We ran PBEsol on Zn substituting for Ni (next to 2 Co, 2 Mn, 6 Ni and 2 Pd) in MnCoPd3Ni3 (P4mm, tetragonal) (1/12 substitution) and found that its density of states within about 0.4 eV of the Fermi level is 1.136 states/eV per atom, its spin polarisation near the Fermi level is -46.14 %, its net spin moment of the cell is 32.1 μB and its largest spin moment on one atom is 3.491 μB.
When Ta4Nb3 (P6/mmm) is calculated with PBEsol, the density of states within about 0.4 eV of the Fermi level is 0.981 states/eV per atom.
When neutral Li at an interstitial site in Sr2TiCrO6 (Fm-3m, cubic) (40-site supercell) is calculated with PBEsol, the density of states within about 0.4 eV of the Fermi level is 0.265 states/eV per atom, the spin polarisation near the Fermi level is 98.03 %, the net spin moment of the cell is 9 μB and the largest spin moment on one atom is 1.802 μB.
When La2Pd3AuSb4 (C222, orthorhombic) is calculated with vdW-DF-cx, the density of states within about 0.4 eV of the Fermi level is 0.378 states/eV per atom.